Computed values

Calculations on PF₃(ads) on Ru(0001) with rev-vdW-DF2 yield a shortest adsorbate-to-substrate P–Ru bond distance of 2.20 angstrom and a d(F–P) in the adsorbate of 1.58 angstrom.